Within PBEsol, Ba₃Ga₂Al₃ [P6₃/mmc, #194] is found to have an electronic DOS in a window of about ±0.4 eV centered on the Fermi energy of 0.470 states/eV per atom.

Within MS0, MnFeSi₄ [P4/mmm, #123] is found to have an electronic DOS in a window of about ±0.4 eV centered on the Fermi energy of 0.363 states/eV per atom, a degree of spin polarisation around E_F of -19.64 % and a maximum site-projected spin moment of 0.787 μB.